When cubic perovskite SnBaO3 is calculated with LDA, the calculated smallest direct gap is 1.505 eV. Experiment gives it a smallest direct gap of 3.5 eV (cubic perovskite, approximate).